[r²SCAN+SOC] In4BSb5 (Imm2): volume = 31 Å3/atom
[LDA] trigonal indium zirconium fluoride In2ZrF6 (P-3m1, no. 164), (0001) biaxial strain, ε = -2.4%: total energy per atom referenced to zero strain = 3.483 meV atom⁻¹, mean biaxial stress (tension positive) = -1.161 GPa